DFT results

crystal & symmetry & functional & result \\
\hline
Mg$_{3}$ZnAl$_{3}$Ge$_{2}$ & P-62m, #189 & r²SCAN & ΔH$_{f}$ -0.12 eV per atom \\
Ti$_{3}$CTe$_{3}$ & P2$_{1}$/m, #11 & r²SCAN & interband part of Im ε(ω) at a photon energy of 0.5 eV 27; interband part of Im ε(ω) at a photon energy of 0.75 eV 16; interband part of Im ε(ω) at a photon energy of 1 eV 13; interband part of Im ε(ω) at a photon energy of 1.25 eV 19; interband part of Im ε(ω) at a photon energy of 1.5 eV 17; interband part of Im ε(ω) at a photon energy of 2 eV 13 \\
Y$_{4}$ZnAl & P4/mmm, #123 & r²SCAN & total magnetic moment per atom 0.00 μ_B/atom \\
Sc$_{2}$ZrNbO & P4/mmm, #123 & r²SCAN & unscreened Drude plasma energy 3.99 eV; lowest bare plasma energy over all polarisations 3.41 eV; energy of the lowest plasmon mode 8.99 eV; −Re(ε)/Im(ε) at a wavelength of 633 nm 0.19; solar absorptance α$_{s}$ (opaque) 40 %; visible transmittance T$_{vis}$ at a film thickness of 10 nm 24 % \\
KSeO2F & P21/m & r2SCAN shifted to the HSE06 gap & 589 nm refractive index for polarization 55° off the c-axis 1.56; n (λ = 589 nm, E at 35° to a) 1.67; refractive index n along [010] at λ = 589 nm 1.74 \\
TlC3ON3 & C2/c & r²SCAN & K/G 1.77; speed of sound (longitudinal) 2.39 km/s; transverse acoustic velocity 1.36 km/s; v$_{m}$ 1.51 km/s; Θ$_{D}$ 178 K; κ$_{min}$ 0.45 W/(m K) \\
SrIn(BF$_{4}$)F$_{2}$ & P1, #1 & r2SCAN + spin-orbit coupling & energy separation of the spin-split valence bands 2 meV; spin splitting of the conduction band 0.00 meV; conduction-band spin-splitting coefficient α 0.11 eV Å \\
BaPdSi$_{4}$ & C2/m, #12 & r²SCAN & electronic density of states at the Fermi level N(E$_{F}$) 0.15 per eV per atom \\
Sr$_{2}$Pd$_{4}$Zn$_{3}$Ga & P-4m2, #115 & r²SCAN & unscreened Drude plasma energy 4.33 eV; lowest bare plasma energy over all polarisations 3.32 eV; energy of the lowest plasmon mode 10.93 eV; −Re(ε)/Im(ε) at a wavelength of 633 nm 0.89; solar absorptance α$_{s}$ (opaque) 31 %; visible transmittance T$_{vis}$ at a film thickness of 10 nm 36 % \\
Mg$_{3}$MnIr$_{2}$ & Fd-3m, #227 & r²SCAN & shear modulus G 63.6 GPa; Young's modulus (Y) 159 GPa; lateral contraction ratio ν 0.25; density 8.37 g cm⁻³; bulk modulus (K) 105 GPa; universal anisotropy index A^U 0.01 \\
Cs3Bi2P3S12 & P21/c & r2SCAN+rVV10 shifted to the HSE06 gap & zero-frequency electronic refractive index 2.31; electronic part of the relative permittivity (ε$_{el}$) 5.32; refractive index n (λ = 589 nm) 2.45; birefringence in the long-wavelength limit 0.084; birefringence at a wavelength of 589 nm 0.117; ν$_{d}$ 12 \\
Ba$_{2}$Sr$_{2}$Y$_{2}$Cu$_{6}$O$_{13}$ & Fmm2, #42 & r2SCAN+U & largest local spin moment inside an integration sphere 0.60 μ_B; mean spin splitting ⟨ΔE$_{s}$⟩ of the filled bands (topmost 1 eV) 0.007 eV; mean spin-splitting energy over the first 1 eV of the unoccupied bands 0.00 eV; relative energy of the lowest-lying non-altermagnetic spin structure (lowest altermagnet taken as zero) 0.3 meV per magnetic atom \\